We ran HSE06 on trigonal LaCoPoO<sub>6</sub> (P312) and found that its calculated smallest direct gap is 3.521 eV.

When zinc-blende ZnSe is calculated with revPBE0, the calculated smallest direct gap is 3.179 eV. As measured, it has a band gap of 2.67 eV (zincblende).

When CsK2As (Fm-3m) is calculated with HSE06, the calculated smallest direct gap is 1.558 eV.

We ran PBEsol+D3(BJ) on hexagonal CsZnAs (P-6m2) and found that its calculated smallest direct gap is 0.618 eV.

When tetragonal AgGaTe<sub>2</sub> (silver gallium ditelluride) (I-42d) is calculated with PBE0, the calculated smallest direct gap is 1.763 eV. Experimentally, it has a band gap of 1.32 eV (chalcopyrite, 298 K, direct).

When Ca2GeSiN4 (I-4) is calculated with HSE06, the calculated smallest direct gap is 5.076 eV.

When orthorhombic Cu<sub>2</sub>GeSSe<sub>2</sub> (Cmc2<sub>1</sub>) is calculated with LC-ωPBE, the calculated smallest direct gap is 6.011 eV.

When trigonal KMgRhCl<sub>6</sub> (P312) (with the lattice vectors of RbMgRhCl<sub>6</sub>) is calculated with PBEsol, the calculated smallest direct gap is 1.937 eV.

When cubic Ca<sub>2</sub>AuSb (Fm-3m) is calculated with PBEsol+D3 (remark: doubtful: the gap is so narrow that the bands may be crossed or inverted), the calculated smallest direct gap is 0.119 eV.

When rhombohedral BaMg<sub>2</sub>Sb<sub>2</sub>O<sub>8</sub> (R-3) (with the lattice vectors of BaMg<sub>2</sub>As<sub>2</sub>O<sub>8</sub>) is calculated with N12, the calculated smallest direct gap is 2.496 eV.

When monoclinic ScIn<sub>2</sub>GaN<sub>4</sub> (C2/m) (+3% (010) biaxial strain, out-of-plane dimension fixed) is calculated with HSE06, the calculated smallest direct gap is 1.784 eV.

We ran DD-RSH-CAM on cubic CO<sub>2</sub> (carbon dioxide) (Pa-3) (at 6 GPa) and found that its calculated smallest direct gap is 12.43 eV.

When trigonal LaY<sub>2</sub>LuO<sub>6</sub> (P3m1) (-1.5% (0001) biaxial strain, out-of-plane dimension fixed) is calculated with vdW-DF2 (remark: doubtful: the cell isn't fully relaxed), the calculated smallest direct gap is 4.077 eV.

When Sc3In3GaN7 (R3m) (-0.5% biaxial strain in the (0001) plane) is calculated with PBEsol, the calculated smallest direct gap is 0.864 eV.

When triclinic Cd<sub>3</sub>As<sub>2</sub>O<sub>8</sub> (P-1) is calculated with HSEsol, the calculated smallest direct gap is 3.610 eV, the hole effective mass (harmonic mean over directions) is 1.452 m₀, the G<sub>Hill</sub> is 21.48 GPa, the isotropic Young's modulus in the Voigt–Reuss–Hill (VRH) scheme is 57.59 GPa, the isotropic Poisson ratio (VRH) is 0.341 and the polycrystalline longitudinal sound velocity is 3.987 km/s.

When CsAgC2 (P4/mmm) is calculated with HSE06, the calculated smallest direct gap is 3.476 eV.

When tetragonal Pb<sub>4</sub>SnTe<sub>5</sub> (I4/mmm) is calculated with HSE06, the calculated smallest direct gap is 0.867 eV. Experiment gives Pb0.8Sn0.2Te (alloy, Fm-3m) a band gap of 0.21 eV (300 K, p-type, electrolyte contact, near-surface region, capacitance-voltage extrapolation).

We ran HSE06 on In2Al2As3Bi (Pmm2) and found that its calculated smallest direct gap is 0.320 eV.

When elpasolite K<sub>2</sub>LiInF<sub>6</sub> is calculated with PBEsol, the calculated smallest direct gap is 5.460 eV.

When hexagonal TeAsCl (P6<sub>3</sub>mc) (uniaxially strained by -2.4% along [1-100]) is calculated with HSE06+D3, the calculated smallest direct gap is 1.959 eV, the strain energy is 3.560 meV/atom and the stress along the uniaxial loading direction (positive for tension) is -1.760 GPa.

We ran HSE06 on chalcopyrite AgGaSe2 (I-42d) (+0.8% uniaxial strain along [110]) and found that its calculated smallest direct gap is 1.386 eV, its strain energy is 0.270 meV/atom and its stress along the uniaxial loading direction (positive for tension) is 0.432 GPa. In the lab, unstrained AgGaSe2 (chalcopyrite, I-42d) shows a band gap of 1.83 eV (300 K).

When monoclinic RhAs<sub>2</sub> (rhodium diarsenide) (P2<sub>1</sub>/c) is calculated with HSE06, the calculated smallest direct gap is 0.779 eV. Measurements on it find an optical gap of 1.15 eV (powder, 298 K, diffuse reflectance).

When monoclinic InAl<sub>3</sub>Ga<sub>2</sub>N<sub>6</sub> (Cm) ((001) in-plane biaxial strain of +1.5%) is calculated with HSE06, the calculated smallest direct gap is 3.498 eV.

When 2H delafossite YCuO<sub>2</sub> (uniaxially strained by +1.6% along [0001]) is calculated with HSE06, the calculated smallest direct gap is 4.111 eV, the strain energy is 2.766 meV/atom and the stress along the uniaxial loading direction (positive for tension) is 3.639 GPa.